Calculated properties

Task: estimate the r²SCAN result for an H atom (of a hydroxyl; nearest O at 1.009 and 1.64 Å; its O has Zn at 2.08 Å (which has 4 O), In at 2.17 Å (5 O), In at 2.31 Å (5 O)) at interstitial H (charge +1; as a hydroxyl; nearest metals Zn at 2.4 Å, In at 2.5 Å, In at 2.6 Å, In at 2.7 Å and In at 2.7 Å) in a-InGaZnO (In:Ga:Zn = 4:1:1) (remark: such values missed their lab check, which had only other elements; a learned potential made the glass).
Answer: quadrupole coupling C_Q of ²H 0.171 MHz and field-gradient asymmetry η 0.05

Task: estimate the RPBE result for interstitial H in Ni (space group Fm-3m) (ferromagnetic, most stable site, H next to 6 Ni).
Answer: Bader charge of H -0.21 e, Bader volume of H 2.7 Å³, magnetic moment of H 0.00 μB and change in total magnetic moment from the perfect crystal -0.7 μB

Task: estimate the ωB97M-V/SMD//B3LYP-D4 result for Si-Si scission by H2O(l) (Si model cluster: Si(SiH3)F2-SiH3) (+3 explicit H2O, pure H2O, associative) (remark: this method missed its lab check).
Answer: Gibbs energy of the reactant complex relative to the separated reactants (25 °C) 17.6 kJ/mol, Gibbs energy of the first transition state relative to the separated reactants (Si-O forms and 2 H transfers, 25 °C) 49.9 kJ/mol, Gibbs energy of the first intermediate relative to the separated reactants (adduct, 25 °C) 28.6 kJ/mol, Gibbs energy of the second transition state relative to the separated reactants (Si-Si breaks, 25 °C) 79.3 kJ/mol, Gibbs energy of the second intermediate relative to the separated reactants (with the bond broken and a new group on the center, 25 °C) 67.8 kJ/mol and Gibbs energy of the product complex relative to the separated reactants (25 °C) -103.8 kJ/mol

Q: What does HSE06 give for tin at the hafnium position in zircon-type HfSiO4 (remark: this charge state isn't settled)?
A: The distance from the Sn atom to its nearest neighbour, O (charge +2) is 2.01 Å, the displacement of the Sn atom from the lattice site (charge +2) is 0.28 Å, the distance from the Sn atom to its nearest neighbour, O (charge 0) is 2.09 Å, the displacement of the Sn atom from the lattice site (charge 0) is 0.00 Å, the distance from the Sn atom to its nearest neighbour, O (charge -2) is 2.29 Å and the displacement of the Sn atom from the lattice site (charge -2) is 0.00 Å.

Task: estimate the PBEsol on rescaled r2SCAN geometries result for a free-standing 1.84 nm thick (110) film of CuAl2 (space group I4/mcm) (17 atomic layers, both faces Al-terminated and cut 1.35 Å above the next Al layer, with 4.9 F atoms/nm² adsorbed in an ordered layer on the top face) (remark: this method missed its lab check on elements' work functions).
Answer: work function (mean of the top and bottom faces) 4.34 eV

Task: estimate the r²SCAN result for the exchange of a solute Ge atom with a neighboring Ru vacancy in hexagonal Ru (space group #194) (hop length 2.7 Å, hop vector (1, 1, 0) in units of the lattice vectors a, b, c) (remark: not checked against measurements).
Answer: energy barrier 0.54 eV

Task: estimate the scalar-relativistic CCSD(T) result for the W–Tl pair (neutral atoms, isolated) (lowest state found, head-on (180° c.m. scattering), c.m. energies) (remark: not checked against measurements; lacks spin-orbit coupling, which matters here; less sure, as one determinant describes the pair poorly).
Answer: distance of closest approach (at 1 eV) 2.185 Å, distance of closest approach (at 3 eV) 2.067 Å, distance of closest approach (at 10 eV) 1.839 Å and distance of closest approach (at 30 eV) 1.580 Å

Q: What does r2SCAN+rVV10 give for the reaction [C2F3O2]* + HfCp(NMe2)3 → NMe2* + [C2F3O2]Hf(C5H5)(NMe2)2* (HfCp(NMe2)3 = (cyclopentadienyl)tris(dimethylamido)hafnium) at a full inhibitor layer of CF3COOH (bound by CF3COOH → C2O2F3* + ½ H2; 6.1 per nm²), less one molecule per cell, on clean (111) surface of copper (1.48 nm² of surface per supercell) (remark: not checked against measurements; from a constrained structure, not a true saddle; the adsorbed precursor is ionized, so this holds only at about one per cell)?
A: The activation barrier (from the adsorbed state) is 1.81 eV.

Task: estimate the r²SCAN result for the recoil ejection of SiCl from the surface of Cl-modified Si(100) (5.1 Cl atoms/nm² added to the clean p(2×2) buckled-dimer surface) (center-of-mass impulse on SiCl along the outward normal, with its Si atom 1.94 Å below the highest atom and 3 Si-Si bonds to the substrate, cell area 1.18 nm², T = 0 K) (remark: this method missed its lab check on differences between elements' cohesive energies).
Answer: frozen-atom removal energy (to take neutral SiCl far away with every atom frozen) 6.15 eV

Task: estimate the ωB97M-V//ωB97X-D3(BJ) result for the gas-phase reaction e + PO2Br → POBr + O⁺ + 2e (remark: not checked against measurements).
Answer: thermochemical threshold energy at 0 K 18.61 eV

Task: estimate the PBE0-D3(BJ)//ωB97X-D3(BJ) result for O⁻ production by DEA to gas-phase CoOBr with CoBr as the neutral fragment (remark: not checked against measurements).
Answer: thermochemical threshold energy at 0 K 2.71 eV

Q: What does ωB97M(2)//PBE0-D3(BJ) give for the gas-phase reaction ZrCp2Cl2 → ZrCp2Cl + Cl (remark: not checked against measurements)?
A: The bond dissociation enthalpy at 298 K is 428.0 kJ/mol.

Task: estimate the harmonic transition-state theory on optB88-vdW//rev-vdW-DF2 result for the dissociation of SiI2N(C(CH3)(NCH3))(CH3)* into Me-amd* and SiI2* on Ni/Si-terminated NiSi(111) (Me-amd: N,N'-dimethylacetamidinate) (remark: the same calculation in rev-vdW-DF2 missed its lab check on barriers; only an estimate, as no saddle converged).
Answer: log10 of the forward rate constant in s⁻¹ (200 °C) 7.9, log10 of the forward rate constant in s⁻¹ (300 °C) 8.7 and log10 of the forward rate constant in s⁻¹ (400 °C) 9.3

Task: estimate the HSE06 result for complex of W_Mo and a nearby H adatom in unsupported monolayer 2H-MoSe2 (remark: the same atoms are lower as another defect; a lower bound, as the guest's own compounds aren't counted; not checked against measurements).
Answer: formation energy when neutral (Mo-rich, with W from bcc W and H from H2 gas) 2.10 eV and formation energy when neutral (Se-rich, with W from bcc W and H from H2 gas) -0.21 eV

Q: What does transition-state theory on r2SCAN+rVV10 give for (cyclopentadienyl)tris(dimethylamido)hafnium adsorbed on a full inhibitor layer of 1,2,4-triazole (bound by triazole → C2H3N3*; 2.7 per nm²), less one molecule per cell, on clean (110) surface of tungsten (1.48 nm² of surface per supercell) (remark: not checked against measurements; with estimated vibrations)?
A: The Arrhenius activation energy of molecular desorption (250 °C) is 2.53 eV, the log10 of the prefactor of molecular desorption in s⁻¹ (250 °C) is 24.0, the log10 of the rate constant of molecular desorption in s⁻¹ (150 °C) is -6.1, the log10 of the rate constant of molecular desorption in s⁻¹ (250 °C) is -0.3 and the log10 of the rate constant of molecular desorption in s⁻¹ (350 °C) is 3.6.

Task: estimate the transition-state theory on r2SCAN+rVV10 (no better than guessing on published processes) result for the initial uptake of tetrakis(dimethylamido)hafnium after the inhibitor bis(dimethylamino)dimethylsilane (100 Pa; a layer with a one-molecule gap in each cell wherever it stays) on bare W(110) against amorphous Si3N4 having 4.3 NH2 and 4.3 NH sites per nm² (precursor supplied at 10 Pa) (remark: this method missed its lab check on sticking probabilities; first steps on ideal surfaces, not a film's selectivity; one patch of a glass that a learned potential made; the slab has a lower form; this approach missed its lab check on selectivity; uptake on W(110) may be too high).
Answer: log10 of the uptake rate on W(110) over that on Si3N4 (150 °C) 0.8, log10 of the uptake rate on W(110) over that on Si3N4 (250 °C) 2.3 and log10 of the uptake rate on W(110) over that on Si3N4 (350 °C) 3.5